{"formula": "amorphous In-Ga-Zn oxide (In:Ga:Zn = 5:1:3)", "case": "O atom (bonded to 3 In and 1 Zn; 3.57 Å from the defect) at interstitial H (charge -1; as H on metal; nearest metals In at 1.8 Å, In at 1.9 Å, Zn at 2.8 Å, Ga at 2.9 Å and Zn at 3.2 Å)", "xc": "HSE06 on r²SCAN geometries", "remark": "such values missed their lab check; a learned potential made the glass; usually not the lowest form at this charge", "quadrupole coupling C_Q of ¹⁷O [MHz]": 1.37}